## Ti₁₂Si₁₇As₇ in Amm2, #38
r²SCAN results
enthalpy of formation: -0.6 eV/atom

## VS in P21/m
r2SCANh results
enthalpy of formation: -1.5 eV/atom
measured: VS (phase not stated): formation enthalpy -188 kJ/mol (298 K)

## K₃TeF in Pm-3m, #221
r2SCAN+rVV10 results
enthalpy of formation: -2.0 eV/atom

## MgTiPt₂ in Pmmn, #59
r²SCAN results
enthalpy of formation: -0.9 eV/atom

## Ni₃InGa₂ in P6/mmm, #191
r²SCAN results
enthalpy of formation: -0.3 eV/atom

## BeGeN₂ in Pmc2₁, #26
r²SCAN results
enthalpy of formation: -0.8 eV/atom

## WMo₂Te₆ in Cm, #8
r2SCAN+rVV10 results
enthalpy of formation: -0.2 eV/atom

## LiPt₂Al in Fm-3m, #225
r2SCAN+rVV10 results
enthalpy of formation: -1.0 eV/atom

## CsThCuPo₃ in Pnma, #62
r2SCAN+rVV10 results
enthalpy of formation: -0.8 eV/atom

## ScH₂Br in P2₁/m, #11
r²SCAN results
enthalpy of formation: -1.0 eV/atom

## Sc₂WO₆ in P321, #150
r²SCAN results
enthalpy of formation: -3.2 eV/atom

## MgCoCrO₄ in P4₁22, #91
r²SCAN results
enthalpy of formation: -2.2 eV/atom